Formula	Symmetry	System	Theory	Lattice constant a [Å]	Lattice constant b [Å]	Lattice constant c [Å]
In$_{2}$GaAs$_{3}$	Cm	biaxially strained by -1% in the (001) plane	DFT-PBE	7.422	12.68	4.224